Simulation summary

crystal, space group, system, method, remark, result
Sc₄AgCu₂Ga, R-3m, -, r2SCAN+D3(BJ), -, density of states within about 0.2 eV of the Fermi level 0.692 states/eV per atom
Y₄CSn₂ (100) surface, I4/mmm, 4.7-Å-thick slab, HSE, doubtful: it includes the strain energy of another functional's geometry, surface energy 1.02 J/m2
Au₅SiSb, P4/mmm, -, LDA, doubtful, density of states within about 0.4 eV of the Fermi level 0.272 states/eV per atom
Co3Rh5Zn4B4, P1, -, GGA-PBEsol, -, density of states within about 0.4 eV of the Fermi level 0.571 states/eV per atom; energy of mixing from Rh2ZnB and Co2ZnB in the Cmcm structure 31.25 meV/atom
RbKAuSb, P21/m, "neutral Rb vacancy, 32-atom cell, from the pure elements", GGA-PBEsol, -, formation energy 1.39 eV
Sc₃Ni₂In₄, P-6, "Ga atom occupying an In lattice site (GaIn) (11-fold site), substitution level 1/12", r2SCAN+rVV10+SOC, -, density of states within about 0.4 eV of the Fermi level 0.373 states/eV per atom
ScAuGa, P-6m2, "neutral Au-on-Ga antisite, 36-atom cell", HSE, doubtful, density of states within about 0.4 eV of the Fermi level 0.298 states/eV per atom
ZrVO₄, C2/m, "neutral interstitial Ar (Arᵢ), periodic cell with 36 atoms", HSE, -, calculated widest gap near the Fermi level 3.044 eV; calculated gap between filled and empty levels 3.044 eV; net spin moment of the cell 6 μB; largest spin moment on one atom 0.794 μB
InNbO4, P2/c, "Mn substituting for In, 1 in 4", HISS, doubtful, calculated widest gap near the Fermi level 3.258 eV
ZrCoZnIn, F-43m, "neutral In monovacancy (VIn), periodic cell with 32 atoms", r²SCAN, -, mean outward shift of the defect site's first shell of neighbours -0.608 Å; largest shift of a host atom 1.133 Å
Ti₂NbAl₉, I4/mmm, "Hf atom occupying a Ti lattice site (HfTi), substitution level 1/8", r²SCAN, -, density of states within about 0.4 eV of the Fermi level 0.322 states/eV per atom
H₄CrO₂Cl₂, C2/m, "F atom occupying an O lattice site (FO), substitution level 1/6", GGA-PBEsol, not the ground state; doubtful: the cell's symmetry or starting geometry may have kept it from a lower structure, largest spin moment on one atom 3.517 μB